First-principles data

With DFT-HSE06, we obtain for ScAsTe [Pnma] a net spin moment of 0.00 μB/atom.
With the study of doping limits (r2SCAN+rVV10, against HSE06's band edges), we obtain for Cd3BeS4 [Pmn21] a p-type pinning level E_pin − E_VBM of -0.19 eV and an n-type pinning energy below the CBM of -0.23 eV.
With BEEF-vdW, we obtain for GdPt [Pnma] a D_calc of 12.44 g/cm^3 and a D(E_F) of 0.72 per eV per atom.
With the study of doping limits (r2SCAN+rVV10, against HSE06's band edges), we obtain for rocksaline MgMoN2 an n-type pinning energy below the CBM of -0.35 eV, a p-type pinning level E_pin − E_VBM of -1.84 eV and a larger of the n-type and p-type doping limits of -0.35 eV.
Calculations on antiperovskite Ca3TlN with r2SCAN+rVV10 yield a bulk modulus B_0 of 55 GPa.
Calculations on Na5YO4 [Pmmn] with r2SCAN+rVV10 yield a bulk modulus B_0 of 53 GPa.
Calculations on ThPt2Al2 [P4/nmm] with DFT-r2SCAN yield a D_calc of 11.85 g/cm^3, a decomposition energy ΔE_d (compound minus competing phases) of -5 meV/atom, an atomization energy per atom of 6.08 eV atom⁻¹ and a D(E_F) of 0.61 per eV per atom.
With DFT-r2SCAN, we obtain for TiWSi [Pnma] a theoretical bandgap of 0.00 eV.
Calculations on Sr7PbNb16O32 [Cm] with r2SCANh yield an atomic volume of 13.3 Å3/atom.
With DFT-r2SCAN, we obtain for a dilute Ga impurity in MgSi23 [Pm-3n] an enthalpy of solution of Ga of 0.02 eV, a solution energy of Ga referenced to its chemical potential at saturation of 0.10 eV and a ΔV per Ga atom of 4.6 Å^3.
With the study of doping limits (r2SCAN, against HSE06's band edges), we obtain for Sr2SiTe2Se2 [P21/m] an n-type pinning energy below the CBM of 0.888 eV.
With HSE06, as a correction to r2SCAN+rVV10, we obtain for Ag2In2TeSe3(001) surface [C2] (remark: from the mean of two faces 0.3 eV apart) a HSE06 E_vac − E_VBM at the most stable surface of 5.76 eV and a HSE06 electron affinity of 4.75 eV.
With DFT-r2SCAN, we obtain for Be15TiS16 [I-43m] (remark: the magnetic order is undecided) a maximum on-site magnetic moment of 1.34 μB, a J_s of 0.05 T and a FM stabilisation energy against the most favourable competing order of -1 meV per magnetic atom.
With r2SCAN+rVV10, we obtain for Ag2HgGeSe3S [Cm] an atomic volume of 24.9 Å3/atom.
With DFT-r2SCAN, we obtain for Hf6N(11-22) surface [P-31c] a work function Φ of 3.89 eV.
Calculations on Pb4Zr3TeO13 [R3m] with r2SCAN+rVV10 yield a D_calc of 7.78 g/cm^3, a decomposition energy ΔE_d (compound minus competing phases) of 4 meV/atom and an atomization energy per atom of 5.71 eV atom⁻¹.
Calculations on Mg2CdS3 [Cc] with r2SCAN+rVV10 yield a D_calc of 3.07 g/cm^3, a decomposition energy ΔE_d (compound minus competing phases) of 37 meV/atom and an atomization energy per atom of 3.72 eV atom⁻¹.
Calculations on MgGeAs2 [I-42d] (gap: HSE06, wavelength: 589, thickness: 500) with r2SCAN with independent particles and HSE06's gap, at long wavelengths yield a long-wavelength refractive index (IPA) of 3.13 and an IPA birefringence Δn(0) in the static limit of 0.069.
Calculations on GdHCl2 [P63/mmc] with r2SCAN+rVV10 yield a theoretical bandgap of 3.73 eV.
With DFT-r2SCAN, we obtain for SrCu2Zn3 [Cmcm] a net transport spin polarization along the majority-spin direction of 0.00 %, a lowest intraband plasma frequency over all polarization directions of 4.20 eV, a free-carrier plasma frequency along the direction where it is highest of 4.93 eV, a resistivity × mean free path (ρλ) of 15.6 10⁻¹⁶ Ω m², a resistivity–mean free path product along the most favorable axis of 13.1 10⁻¹⁶ Ω m² and a ρ_0λ along the worst transport axis of 18.8 10⁻¹⁶ Ω m².
Calculations on CaLaGa3O7(131) surface [Cmm2] with DFT-r2SCAN yield a surface energy per unit area of 1.16 J/m^2.
With DFT-r2SCAN, we obtain for a dilute B impurity in Ti5Si2C3 MAX phase a solution energy of B on the C site of 0.22 eV, a heat of solution of boron on the carbon sublattice at the solubility limit of 1.36 eV and a volume change per B atom substituting for C of 3.3 Å^3.
Calculations on MgBeSn2P4 [I-4] with DFT-r2SCAN (remark: with spin-orbit coupling) yield a decomposition energy ΔE_d (compound minus competing phases) of 31 meV/atom.
Calculations on PrIrAl6(103) surface [P4/mmm] with DFT-r2SCAN yield a surface energy per unit area of 1.34 J/m^2.
Calculations on Ga2GeBr8 [C2/m] with rev-vdW-DF2 yield an atomic volume of 32.2 Å3/atom.
With r2SCAN+rVV10, we obtain for InSn2As(110) surface [I-42d] a work function Φ of 4.13 eV.
Calculations on Y3ScO6(21-34) surface [R-3] with band alignment (HSE06, as a correction to r2SCAN) (remark: about 0.3 eV more on a face of like energy) yield a HSE06 CBO vs. InP of 4.20 eV.
With DFT-HSE06, we obtain for LaGaTe2 [Cmcm] a theoretical bandgap of 0.00 eV.
Calculations on Cu2MgSiTe4 [I-42m] with DFT-HSE06 yield a formation energy from the elements of -0.41 eV atom⁻¹.
Calculations on Cu3Au2 [P4/m] with DFT-r2SCAN yield a bulk modulus B_0 of 158 GPa.
Calculations on SrSc4Si5O17 [P21/m] with DFT-r2SCAN yield a net spin moment of 0.00 μB/atom.
With DFT-r2SCAN, we obtain for the (11-20) surface of GdMgIn [P-62m] a surface energy per unit area of 1.09 J/m^2.